DFT results

At the hybrid DFT (HSE06) level, skutterudite cobalt triantimonide shows a C$_{33}$ of 209 GPa, a C$_{44}$ of 60.3 GPa and a C$_{66}$ of 60.3 GPa.
When LiF (Fm-3m) is measured, the C44 is 63.2 GPa (cubic, single crystal, 298 K). According to PBE0, lithium fluoride has a C$_{33}$ of 124 GPa, a C$_{44}$ of 66.1 GPa and a C$_{66}$ of 66.1 GPa.